Calculated properties

Formula	Space group	System	Theory	Result
Si<sub>2</sub>N<sub>2</sub>O	-	Si knock-on, sinoite-type, a > b > c, 3 N + 1 O coordinated site, 200 atoms, T = 0 K, PKA direction [-0.32 1 -0.84], 36° off the closest bond, passing 1.0 Å from the O atom 3.6 Å ahead	r²SCAN molecular dynamics	highest kinetic energy reached by any atom except the primary knock-on atom after a recoil of 32.6 eV 5.8 eV; highest kinetic energy reached by any atom except the primary knock-on atom after a recoil of 35.7 eV 6.2 eV; highest kinetic energy reached by any atom except the primary knock-on atom after a recoil of 42.8 eV 7.0 eV; highest kinetic energy reached by any atom except the primary knock-on atom after a recoil of 51.4 eV 7.8 eV; highest kinetic energy reached by any atom except the primary knock-on atom after a recoil of 56.3 eV 8.2 eV; highest kinetic energy reached by any atom except the primary knock-on atom after a recoil of 61.6 eV 8.6 eV
WSe2	-	recoiling W atom, 2H polytype, bonded to 6 Se, 150-atom cell at 0 K, at r2SCAN+rVV10's lattice, kicked about 3° off [10-10], 65° from pointing at a bonded neighbour, on a line that passes 1.5 Å from the W atom 2.9 Å ahead	r²SCAN molecular dynamics	highest kinetic energy reached by any atom except the primary knock-on atom after a recoil of 27.1 eV 6.0 eV; highest kinetic energy reached by any atom except the primary knock-on atom after a recoil of 29.7 eV 6.7 eV
AlAs	F-43m	As knock-on, T = 0 K, 144 atoms, CN = 4 (Al), initial velocity along [0.17 -1 0.01], 48° off the PKA→bonded neighbor vector, impact parameter b = 1.6 Å to Al 4.4 Å ahead	r²SCAN molecular dynamics	highest kinetic energy reached by any atom except the primary knock-on atom after a recoil of 17.2 eV 1.7 eV